## Cu₃MnS₄ [Pmn2₁, orthorhombic]
r2SCAN results
Fermi-level DOS projected onto Cu 3d orbitals (per eV per Cu atom): 0.34
Fermi-level DOS projected onto Mn 3d orbitals (per eV per Mn atom): 0.48
Fermi-level DOS projected onto S 3p orbitals (per eV per S atom): 0.43

## Ca₂MgRh₄As₃ [P4̄m2, tetragonal]
r2SCAN results
worst-axis ρ0λ: 23.9 ×10⁻¹⁶ Ω m²

## NaLiThF₆ [P4₂nm, tetragonal]
r2SCAN shifted to the HSE06 gap results
refractive index at 589 nm (E ⊥ c): 1.45
refractive index at 589 nm for light polarized along c: 1.47

## Y3Cu4Si2 [C2/m]
r2SCAN results
abs. cross section per particle volume (small sphere in water, 400–700 nm): 28 μm²/μm³
abs. cross section per particle volume (small sphere in water, 700–1350 nm): 4.4 μm²/μm³

## Ag(BF₄)F [P4/n, tetragonal]
r2SCAN results
C16: -1.2 GPa

## Ga3Al5 [Fmmm]
r2SCAN results
remark: metallic, and in good metals electrons carry most of the heat
bulk modulus divided by modulus of rigidity: 4.13
longitudinal speed of sound: 4.88 km s⁻¹
shear sound velocity: 2.09 km s⁻¹
average sound velocity: 2.36 km s⁻¹
Debye temperature (ΘD): 277 K
minimum lattice thermal conductivity: 0.78 W/m-K

## Au2CuAl [P4/mmm]
r2SCAN results
ΔEf: -0.24 eV/atom

## Ca₃Rh₂Bi₄ [C2/m, monoclinic]
r2SCAN+rVV10 results
shear modulus: 16.3 GPa
tensile modulus: 44.2 GPa
Poisson coefficient: 0.36
theoretical density: 8.13 g/cm3
hydrostatic bulk modulus: 51.6 GPa
universal elastic anisotropy index: 1.6

## YSnGe [Cmcm, orthorhombic]
r2SCAN results
ε2^inter(3 eV): 17
ε2^inter(5 eV): 9.1

## BaCoSn3 [I4mm]
r2SCAN results
calculated E_gap: 0.00 eV

## LiZnH₃ [P2₁/m, monoclinic]
r2SCAN+rVV10 results
shortest Zn–H bond length: 1.61 Å
shortest Li–H bond length: 1.83 Å

## C₂₄H₃₀Fe₄O₁₄ [P1̄, triclinic]
r2SCAN+rVV10 results
B0: 28 GPa